Computed values

TiPdCl$_6$ (C2, no. 5); r²SCAN; mass density: 2.18 g/cm^3; decomposition energy ΔE$_d$ (compound minus competing phases): 28 meV per atom; atomisation energy per atom: 3.44 eV per atom
Ru$_7$Ti$_6$Mg (R-3, no. 148); r²SCAN; mass density: 8.39 g/cm^3; decomposition energy ΔE$_d$ (compound minus competing phases): 2 meV per atom; atomisation energy per atom: 6.01 eV per atom; total density of states (TDOS) at E$_F$: 0.32 per eV per atom
HfSi2P4 (R3m); r²SCAN; mass density: 4.05 g/cm^3; decomposition energy ΔE$_d$ (compound minus competing phases): 106 meV per atom; atomisation energy per atom: 4.61 eV per atom
Ni3Pt8Cu (P-3m1); r²SCAN; mass density: 17.61 g/cm^3; decomposition energy ΔE$_d$ (compound minus competing phases): 9 meV per atom; atomisation energy per atom: 5.41 eV per atom; total density of states (TDOS) at E$_F$: 0.48 per eV per atom
LaAuN2 (P2/m); r²SCAN; mass density: 8.79 g/cm^3; decomposition energy ΔE$_d$ (compound minus competing phases): 362 meV per atom; atomisation energy per atom: 4.66 eV per atom; total density of states (TDOS) at E$_F$: 0.12 per eV per atom
Sc$_8$CsTe$_{10}$ (Pmm2, no. 25); r²SCAN; mass density: 4.94 g/cm^3; decomposition energy ΔE$_d$ (compound minus competing phases): 5 meV per atom; atomisation energy per atom: 4.35 eV per atom; total density of states (TDOS) at E$_F$: 0.32 per eV per atom
GeAs2O7 (Pa-3); r²SCAN; mass density: 4.25 g/cm^3; decomposition energy ΔE$_d$ (compound minus competing phases): 80 meV per atom; atomisation energy per atom: 4.24 eV per atom
Zn$_3$Ni$_2$Y (P6/mmm, no. 191); PBEsol; mass density: 7.54 g/cm^3; decomposition energy ΔE$_d$ (compound minus competing phases): -15 meV per atom; total density of states (TDOS) at E$_F$: 0.60 per eV per atom
TaCeBaKO$_6$ (F-43m, no. 216); r²SCAN; mass density: 6.49 g/cm^3; decomposition energy ΔE$_d$ (compound minus competing phases): 15 meV per atom; atomisation energy per atom: 6.38 eV per atom
In$_5$O$_6$HCl$_4$ (P2$_1$/m, no. 11); optB86b-vdW; mass density: 4.68 g/cm^3; decomposition energy ΔE$_d$ (compound minus competing phases): 19 meV per atom
Na2Li4VSbS8 (P-4m2); r2SCAN+rVV10; mass density: 2.23 g/cm^3; decomposition energy ΔE$_d$ (compound minus competing phases): 106 meV per atom; atomisation energy per atom: 3.58 eV per atom
In$_6$Bi$_7$AcCaBa$_{13}$O$_{42}$ (R3, no. 146); r2SCANh; mass density: 7.57 g/cm^3; decomposition energy ΔE$_d$ (compound minus competing phases): 26 meV per atom